{"compound": "Mo1 S2 Te2 W1", "space_group": "P3m1", "method": "PBE+D3(BJ)", "lattice parameter a [Å]": 3.318, "lattice parameter c [Å]": 25.78}
{"compound": "Hf3ZrO8", "space_group": "P1", "method": "GGA-PBE", "lattice parameter a [Å]": 5.076, "cell parameter along the b axis [Å]": 5.108, "lattice parameter c [Å]": 5.301}
{"compound": "Sn2CGe", "space_group": "P-4m2", "system": "P substituting for Ge, 1 in 8", "method": "GGA-PBE", "lattice parameter a [Å]": 3.966, "lattice parameter c [Å]": 5.720, "average of the 4 shortest interatomic distances from the doping site [Å]": 2.584, "volumetric strain based on volume per atom [%]": -0.405}
{"compound": "diniobium nitride", "space_group": "P-3m1", "system": "vanadium substituting for Nb, 1 out of 18", "method": "GGA-PBE", "lattice parameter a [Å]": 3.121, "lattice parameter c [Å]": 4.840, "average of the 3 shortest interatomic distances from the doping site [Å]": 2.075, "volumetric strain based on volume per atom [%]": -1.100}
{"compound": "Hf1 O4 Sn1", "space_group": "P2_1/m", "method": "GGA-PBE", "lattice parameter a [Å]": 6.059, "cell parameter along the b axis [Å]": 3.481, "lattice parameter c [Å]": 7.307, "ρ [g/cc]": 8.345, "average nearest-neighbor distance ⟨dNN⟩ [Å]": 2.052, "cell angle beta (conventional cell) [°]": 111.1}
{"compound": "Mo1 S3 Se1 Ta1", "space_group": "P3m1", "system": "P substituting for S (site 3 of 3), 1 out of 12", "method": "PBE+D3(BJ)", "lattice parameter a [Å]": 3.263, "lattice parameter c [Å]": 12.09, "average of the 3 shortest interatomic distances from the doping site [Å]": 2.456, "volumetric strain based on volume per atom [%]": -0.261}
{"compound": "chalcopyrite AGS", "space_group": "I-42d", "system": "Se substituting for S, 1 out of 16", "method": "r²SCAN", "lattice parameter a [Å]": 5.773, "lattice parameter c [Å]": 10.42, "average of the 4 shortest interatomic distances from the doping site [Å]": 2.528, "volumetric strain based on volume per atom [%]": 0.890}
{"compound": "Ag1 Li1 P2 S6", "space_group": "C2", "system": "As substituting for S (site 4 of 4), 8.33% As substitution", "method": "GGA-PBEsol", "lattice parameter a [Å]": 10.79, "cell parameter along the b axis [Å]": 6.978, "lattice parameter c [Å]": 6.399, "mean separation between the doped site and its nearest neighbour (NN) [Å]": 2.203, "volumetric strain based on volume per atom [%]": -0.726}